First-principles data

Cu_{Ag} (site 4 of 4) in Ag9In2Sn (P2/m) (on 1 of 18 sublattice sites) was studied in r²SCAN, where its density of states within about 0.4 eV of the Fermi energy equals 0.288 states/eV per atom.
Hf2S2SeTe (Pm) was studied in SCAN, where its density of states within about 0.4 eV of the Fermi energy equals 0.110 states/eV per atom.
Within GGA-PBE, Ni3Sn (P63/mmc) is found to have a density of states within about 0.4 eV of the Fermi energy of 0.761 states/eV per atom.
Experiment gives FeTaO4 (P42/mnm) an ordered moment of 2.96 μB (for Fe, 77 K). Within GGA-PBEsol, iron(III) tantalate (P21/c) (remark: not the ground state) is found to have a density of states within about 0.4 eV of the Fermi energy of 0.434 states/eV per atom, a spin polarization near E_F of -50.41 % and a highest spin magnetic moment among all atomic sites of 3.936 μ_B.
PdIn (Pm-3m) was studied in GGA-PBEsol, where its density of states within about 0.4 eV of the Fermi energy equals 0.343 states/eV per atom.
Within GGA-PBEsol, B_{N} (site 2 of 2) in Hf4CN3 (I4/mmm) (B doping level: 16.7%) is found to have a density of states within about 0.4 eV of the Fermi energy of 0.229 states/eV per atom.
Within MS2, ordered Hf2Si2PI0.5Cl0.5 (I4mm) is found to have a density of states within about 0.4 eV of the Fermi energy of 0.229 states/eV per atom.
Within GGA-PBEsol, Au_{Ni} in B20 nickel monosilicide (P213) (Au doping level: 6.25%) is found to have a density of states within about 0.4 eV of the Fermi energy of 0.392 states/eV per atom.